r2SCAN meta-GGA gives a Ga atom (with a share of the trapped electrons; neighbours O at 1.86, 1.88 and 1.90 Å; nearest metal In at 2.64 Å; 2.19 Å from the defect) at an O vacancy holding one H (charge -1; as H on metal; the missing O was bonded to 2 Ga and 1 Zn; nearest metals Ga at 2.0 Å, Ga at 2.2 Å, In at 2.6 Å, Zn at 2.6 Å and Ga at 3.3 Å) in low-density a-InGaZnO4 model with ρ = 5.24 g·cm⁻³ (remark: a learned potential made the glass; it may ionize in a larger cell; metals trap two of the electrons, and in HSE06 such forms are almost never as stable as charge +1) a gain of s electrons in the atom's sphere (relative to the same atom without the defect) of 0.09.

PBE0-D3(BJ) on r²SCAN+rVV10 geometries gives the reaction Si-N + HCl → Si-Cl + H-N of one molecule with one Si-N bond in vitreous Si3N4 (local geometry of one bond selected for a low transition state: length 1.77 Å, Si–N–Si angles involving it 108° and 123°, 4 N nearest neighbours at the attacked Si, 3 Si at the leaving N) (remark: the same calculation in r2SCAN+rVV10 missed its lab check on reaction energies; a learned potential made the glass; the molecule splits at another bond first; the attacked bond doesn't fully break) a reaction energy (from the free gas and the empty glass, negative if favourable) of 1.04 eV.

r²SCAN-D4/SMD//B3LYP-D4 gives the aqueous cleavage of the Sn-O bond of Sn(OH)3-OSi(OH)3 (a cluster model of a silicate of Sn) by HCl (3 further explicit waters, etchant at 1 mol/L, its parts already together, a path on which the metal first binds the new group) (remark: this method missed its lab check; the change with temperature is unreliable; the metal has fewer neighbors than in many solids, so may react far more easily than its film; the metal may hold too few waters; ωB97M-V's barriers on metals are below measured ones; forms with a further bridge, which can be much lower, were left out) a log10 of the Eyring rate per bond in s⁻¹ (80 °C, 1 mol/L of preassociated etchant) of 5.8.

RPBE//rev-vdW-DF2 predicts that the surface reaction SiCl2F2(ads) → SiClF2(ads) + Cl(ads) on C49-TiSi2(021) with Si termination (lattice parameters a < c < b) (remark: the saddle is mainly another motion than the bond's breaking) has an energy of the transition state relative to the gas-phase reactant of 0.98 eV.

r²SCAN+rVV10 predicts that a free-standing (101) film of 8 cation layers cut from polar orthorhombic (Pca21) Hf0.5Zr0.5O2 (polar axis c, Hf and Zr in alternate planes, at -1.5% biaxial strain, bare, faces named by its polarization as cut) (remark: not checked against measurements) has an energy of the equally strained crystal that it was cut from relative to the bulk monoclinic (P21/c) phase without strain of 57.9 meV per cation.

RPBE//rev-vdW-DF2 gives the decomposition of surface-bound CH3CCCCH3 to surface-bound CH3CC and CH3C on aluminum-terminated RuAl(100) (remark: the saddle has no imaginary mode on a rigid slab) an activation barrier from the adsorbed reactant of 1.57 eV.

scalar-relativistic ωB97M-V gives the Ba–Pb pair (neutral atoms, isolated) (lowest-energy state found, with respect to the isolated atoms) (remark: not checked against measurements) an interaction energy (0.9 Å apart) of 613.7 eV, an interaction energy (1 Å apart) of 391.8 eV and an interaction energy (1.1 Å apart) of 255.2 eV.

optB88-vdW//rev-vdW-DF2 predicts that c-CH(SiCl3)CHCHCHCH on CoSi(100) with mixed Co/Si termination (remark: the same calculation in rev-vdW-DF2 missed its lab check) has an adsorption energy (negative if bound) of -1.59 eV and a formation energy (against HCl(g), SiH4(g), CH4(g) and H2(g)) of 1.73 eV.

harmonic transition-state theory on r²SCAN+rVV10//rev-vdW-DF2 predicts that the reaction Cu(P(CH3)3)(Cp)* → Cu(Cp)* + P(CH3)3* on Al-terminated θ-CuAl2(001) (remark: the same calculation in rev-vdW-DF2 missed its lab check on barriers) has a log10 of the forward rate constant in s⁻¹ (200 °C) of 8.4, a log10 of the forward rate constant in s⁻¹ (300 °C) of 9.1, a log10 of the forward rate constant in s⁻¹ (400 °C) of 9.7, a log10 of the backward rate constant in s⁻¹ (300 °C, per site at unit coverages) of 3.5 and a log10 of the reaction probability per collision from the gas (300 °C) of 0.0.

harmonic transition-state theory on rev-vdW-DF2 predicts that the reaction cyclo[CH(SiCl3)CHCHCHCH]* → (Cp)* + SiCl3* on Ru/Si-terminated CsCl-type RuSi(110) (remark: this method missed its lab check on barriers) has a log10 of the forward rate constant in s⁻¹ (200 °C) of -4.1, a log10 of the forward rate constant in s⁻¹ (300 °C) of -1.0, a log10 of the forward rate constant in s⁻¹ (400 °C) of 1.3, a log10 of the backward rate constant in s⁻¹ (300 °C, per site at unit coverages) of -8.2 and a log10 of the reaction probability per collision from the gas (300 °C) of -7.9.

HISS + transition-state theory with a kT/h prefactor gives a Si dangling bond (O_3≡Si•) near the nitrided SiO2/Si(001) interface (5.8 Å into the amorphous SiO2 from interface 1, total charge 0, reaction: Si-H → bare Si + H on a nearby anion) (remark: one path at one site in one model; the same calculation in HSE06 missed its lab check) a log10 of the zero-point-corrected forward rate per second (at 125 °C) of -35.6, a log10 of the zero-point-corrected forward rate per second (at 400 °C) of -15.6, a log10 of the zero-point-corrected reverse rate per second (at 125 °C) of -1.4 and a log10 of the zero-point-corrected reverse rate per second (at 400 °C) of 4.7.

optB86b-vdW on r²SCAN geometries predicts that Cu solute in nickel silicide NiSi (Pnma, No. 62) (element-rich limits at μ_i = μ_i(pure element) or where a vacancy formation energy reaches zero, other compounds neglected) (remark: the same calculation in r2SCAN missed its lab check) has an equilibrium activation energy of diffusion by Ni vacancies, from its most stable site (Ni-rich) of 5.48 eV, an equilibrium activation energy of diffusion by Si vacancies, from its most stable site (Ni-rich) of 2.06 eV, an equilibrium activation energy of diffusion by Ni vacancies, from its most stable site (Si-rich) of 3.17 eV and an equilibrium activation energy of diffusion by Si vacancies, from its most stable site (Si-rich) of 3.67 eV.

r²SCAN ΔSCF gives Ga on Al's site next to interstitial H in wurtzite AlN (P63mc) (charge +1, atom: Al with 4 N at 1.83 to 2.09 Å and 3 Al at 2.58 to 2.59 Å, 2.0 Å from the defect) (remark: such values missed their lab check, which had only other elements) a core-level Al 2p binding-energy shift (relative to the perfect crystal) of 0.91 eV, an initial-state part of the Al 2p shift (relative to the perfect crystal) of 0.95 eV and a final-state (screening) part of the Al 2p shift (relative to the perfect crystal) of -0.04 eV.

optB88-vdW on rev-vdW-DF2 geometries predicts that an ordered monolayer of the phosphonic acid C18H39O3P (R-PO(OH)2 → RPO3H* + H*, R = octadecyl, H* on a surface anion) on clean α-Al2O3(0001) surface (packing density 2.56 molecules/nm², 1 per supercell) (remark: not checked against measurements; protons moved, so the layer isn't quite the equation's product; includes a rearrangement of the surface) has a reaction energy per molecule (from the uncoated surface and the gas, negative if favourable) of -6.39 eV.

DFT-LDA predicts that anatase TiO2 co-doped with 1 Gd on Ti and 1 F on O sites per 8 formula units (energetically preferred among the configurations studied, no residual stress, space group No. 8 (Cm), a ≤ b (ideal anatase host axes), monodomain at 0 K with strain held fixed) (remark: the same calculation in r2SCAN+rVV10 missed its lab check; the cell is polar, so this may be a frozen ferroelectric's response) has a permittivity between fields of ±1 MV/cm (along b) of 75.1, a polarization induced by 1 MV/cm (along b) of 6.56 μC/cm² and an energy density stored at 1 MV/cm (along b) of 3.13 J/cm³.

transition-state theory on r²SCAN+rVV10 gives the reaction SiH3Me → SiH2Me* + H* (SiH3Me = methylsilane) on OH-terminated amorphous HfO2 (6.7 OH nm⁻²) (at a gas pressure of 10 Pa, in a 1.19 nm² simulation cell) (remark: this method missed its lab check on sticking probabilities; one patch of a glass that a learned potential made; with estimated vibrations) a log10 of the prefactor of the reaction from the adsorbed state in s⁻¹ (250 °C) of 11.0 and a log10 of the rate constant of the reaction from the adsorbed state in s⁻¹ (250 °C) of 3.8.

rev-vdW-DF2 predicts that the band of the symmetric C-H stretch of CH3 bonded to C (3 modes per cell) at the reacting site after the step O-H* + Hf(NEtMe)4 → O-Hf(NEtMe)3* + HNEtMe on Ge(100)-(2×1) surface made up of H–Ge–Ge–OH dimers with all OH groups on one side of the row (cell area 1.3 nm²) (remark: not checked against measurements; the product may have lower forms) has an infrared intensity (per cell, field normal to the surface) of 8.8 km/mol.

ωB97X-D3(BJ) gives gaseous Mg(iPr)Cl⁻ (doublet, anion of: chloro(isopropyl)magnesium) a Mg-C distance (center to ligand) of 2.160 Å, a Mg-Cl distance of 2.324 Å and a C-Mg-Cl angle of 113 degrees.

r2SCAN meta-GGA predicts that the yttrium iridium germanide Y2Ir3Ge5 (Ibam, No. 72) (at the r2SCAN equilibrium geometry, lattice constants ordered c < a < b) has a ballistic conductance per area (across the (111) plane) of 0.249 ×10¹⁵ S/m².

r²SCAN with a full core hole gives an O atom (neighbours Ga at 1.94 Å (which has 4 O), Ga at 1.94 Å (4 O), Zn at 2.11 Å (4 O), In at 2.24 Å (5 O); 3.72 Å from the defect) at an O vacancy (charge +2; the missing O was bonded to 2 In, 1 Ga and 1 Zn; nearest metals Ga at 2.1 Å, In at 2.3 Å, Zn at 2.5 Å, In at 2.7 Å and Ga at 3.6 Å) in amorphous In-Ga-Zn oxide (In:Ga:Zn = 1:3:2) (remark: such values missed their lab check; a learned potential made the glass; includes a lasting rearrangement of the glass) a shift of the onset of the O K-edge absorption (relative to the same atom without the defect) of 0.73 eV and a shift of the centroid of the O K-edge absorption (relative to the same atom without the defect) of -0.05 eV.

r2SCAN meta-GGA predicts that Ni on Si's site at the C core of the basal 90° Shockley partial in SiC (P63mc) (4H polytype, Burgers vector 1/3⟨1-100⟩, line along ⟨11-20⟩, glide plane (0001), core structure: glide set, with the double-period reconstruction, one defect per 12.3 Å of line) has a distance from Ni to its nearest atom (at the core, charge -1) of 1.89 Å, a Löwdin charge of Ni (at the core, charge -1) of 0.99 e, a Hirshfeld moment of Ni (at the core, charge -1) of 0.73 μB, a distance of its best site from the core's centre (charge -1) of 0.6 Å and an excess Voronoi volume of its best site in the clean core (charge -1) of 5.9 %.

transition-state theory on r²SCAN+rVV10 predicts that the reaction SiH3Me → SiH2Me* + H* (SiH3Me = methylsilane) on bare Si0.5Ge0.5(100), with buckled dimers (p(2×2)) (1.22 nm² cell, gas at 10 Pa) (remark: this method missed its lab check on sticking probabilities; a lower path may exist; one random arrangement of the alloy) has a Arrhenius activation energy of the reaction from the adsorbed state (250 °C) of 0.42 eV, a log10 of the prefactor of the reaction from the adsorbed state in s⁻¹ (250 °C) of 12.7, a log10 of the rate constant of the reaction from the adsorbed state in s⁻¹ (250 °C) of 8.7, a log10 of the reverse rate constant in s⁻¹ (250 °C) of -4.2 and a log10 of the forward rate per site in s⁻¹, ignoring the reverse reaction (250 °C) of 2.6.

rev-vdW-DF2 on r²SCAN+rVV10 geometries predicts that the reaction Zr-O + HCl → Zr-Cl + H-O of one molecule with one Zr-O bond in vitreous ZrO2 (on average for 3 bonds taken as representative) (remark: the same calculation in r2SCAN+rVV10 missed its lab check on reaction energies; a learned potential made the glass; the search is unsure in glasses with a metal; many such bonds gave no path; at some sites the attacked bond doesn't fully break; at some sites it includes a lasting rearrangement of the glass) has a reaction energy (from the free gas and the empty glass, negative if favourable) of 1.20 eV.

rev-vdW-DF2 predicts that Cp adsorbed on Si-terminated CoSi2(111) has a net Bader charge on the adsorbate of -0.66 e, a work function change on adsorption (one adsorbate per 1.12 nm²) of -0.68 eV and a highest harmonic wavenumber of the adsorbate of 3127 cm-1.

unimolecular rate theory on ωB97M-V//PBE0-D3(BJ) gives gaseous CoH(PF3)4 (10 Pa in a N2 background of 100 Pa) (remark: this method missed its lab check on main-group rates) a log10 of an upper bound on the total one-step unimolecular decomposition rate in s⁻¹ (100 °C) of -5.5, a log10 of an upper bound on the total one-step unimolecular decomposition rate in s⁻¹ (200 °C) of 0.0, a log10 of an upper bound on the total one-step unimolecular decomposition rate in s⁻¹ (300 °C) of 3.6, a log10 of an upper bound on the total one-step unimolecular decomposition rate in s⁻¹ (400 °C) of 5.9 and a temperature at which an upper bound on the total one-step unimolecular decomposition rate reaches 0.01 s⁻¹ of 160 °C.

transition-state theory on rev-vdW-DF2//r²SCAN+rVV10 predicts that the reaction O-H* + MoCl5 → O-MoCl4* + HCl at a full inhibitor layer of butylphosphonic acid (bound by BuPO3H2 + OH* → PC4H10O3* + H2O; 3.4 per nm²) on OH-terminated amorphous TiO2 (4.1 OH nm⁻²) (at a gas pressure of 10 Pa, in a 1.46 nm² simulation cell) (remark: not checked against measurements; from a constrained structure, not a true saddle; one patch of a glass that a learned potential made; the final products' energy is unknown; with estimated vibrations) has a log10 of the net rate per site in s⁻¹, ignoring competing reactions (250 °C) of -23.0, a log10 of the net rate per site in s⁻¹, ignoring competing reactions (400 °C) of -18.3 and a log10 of the net rate per site in s⁻¹, ignoring competing reactions (550 °C) of -15.2.

r2SCAN meta-GGA predicts that the P21/c monoclinic phase of ZrO2 with Ge dopants occupying 6.25% of cation sites (-1% biaxial strain relative to the polar phase's (001) plane, lowest-energy orientation for this phase, one Zr30Ge2O64 SQS cell) (remark: not checked against measurements) has an energy relative to the polar Pca21 film of -29.2 meV per formula unit.

PBE0-D3(BJ)/SMD//B3LYP-D4 gives HF-mediated water attack that cleaves the Si–O bond of Si(CH3)3-OSiH3 (a molecular model of a low-κ organosilicate) in aqueous solution (1 M etchant, +3 explicit H2O, direct reaction, no adduct formed) (remark: this method missed its lab check) a Gibbs energy of the reactant complex relative to the separated reactants (25 °C) of 23.7 kJ/mol, a Gibbs energy of the transition state relative to the separated reactants (Si-O forms, Si-O breaks and 5 H transfers, 25 °C) of 111.7 kJ/mol and a Gibbs energy of the product complex relative to the separated reactants (25 °C) of 36.5 kJ/mol.

r²SCAN+rVV10//rev-vdW-DF2 gives bond cleavage in MoO2(NH2)Br* yielding MoO2(NH2)* and Br* on the Mo/N-terminated (001) facet of β-phase Mo2N (remark: this method puts whole depositions too far uphill) a reaction energy (each species adsorbed separately) of 0.31 eV.

HSE06 on r²SCAN geometries predicts that an O atom (neighbours Ga at 1.80 Å (which has 4 O), Zn at 1.95 Å (5 O), Ga at 2.10 Å (6 O); 2.88 Å from the defect) at interstitial H (charge -1; as H on metal; nearest metals In at 1.9 Å, In at 2.0 Å, Ga at 2.8 Å, Ga at 3.0 Å and In at 3.5 Å) in a-In–Ga–Zn–O with cation ratio In:Ga:Zn = 3:2:1 (remark: such values missed their lab check; a learned potential made the glass; the structure isn't a minimum in HSE06; usually not the lowest form at this charge) has a quadrupole coupling C_Q of ¹⁷O of -3.75 MHz and a field-gradient asymmetry η of 0.71.

RPBE//rev-vdW-DF2 gives the reaction CCC(C)CCHC(C)O* → CCC(C)CCHCO* + C* on Ru(10-11) an activation barrier from the adsorbed reactant of 0.93 eV.

ωB97M-V//ωB97X-D3(BJ) gives the gas-phase dissociation 2-C4F6⁺ → CF3CC⁺ (rearranged) + CF3 (parent molecule: hexafluoro-2-butyne) (remark: not checked against measurements) a dissociation energy at 0 K of 3.24 eV.